Calculated properties

Crystal & Symmetry & System & Functional & Remark & Result \\
\hline
AgCuSb & I4/mmm, #139 & - & MACE-MPA-0 (machine-learned potential) & - & minimum optical phonon frequency ω$_{min}$ at the Γ point (imaginary modes negative) 54.93 1/cm \\
Mg3HgS4 & P-43m & Bi substituting for Mg, 1 in 12 & DFT-r2SCAN & - & substitution energy E$_{sub}$ 4.6 eV \\
Na$_2$MgSnSe$_4$ & I$\bar{4}$, #82 & - & DFT-r2SCAN & - & elastic stiffness c13 24.03 GPa; elastic stiffness c33 20.03 GPa; elastic stiffness c44 14.15 GPa; Poisson's ratio (Voigt–Reuss–Hill average) 0.360; aggregate compressional wave velocity V$_P$ 3.061 km s⁻¹; transverse sound velocity v$_t$ of the polycrystalline aggregate 1.431 km s⁻¹ \\
KSrCaBiO$_5$ & Imm2, #44 & - & r2SCAN+D4 & doubtful & hole eff. mass (directional harmonic avg.) 2.357 m0 \\